compound & case & theory & remark & energy relative to Ab Bc stacking [meV per unit cell] & interlayer spacing between the facing atomic planes [Å] & electrostatic potential step (vacuum above minus below) [mV] \\
\hline
parallel bilayer of BN with its upper layer shifted 1/6 of the cell's long diagonal from Ab Ab stacking & at -4% biaxial strain, sites lettered from the bottom, anions in capitals, Ab Bc is at 1/3 & r²SCAN+rVV10 & not checked against measurements & 13.32 & 3.406 & 23.1 \\